Task: estimate the PBEsol result for Sr6Pb2SO in Fm-3m, No. 225 (remark: doubtful: the cell and its end members may not have kept one structure).
Answer: mixing enthalpy with respect to Pm-3m Sr3PbO and Pm-3m Sr3PbS -3.533 meV atom⁻¹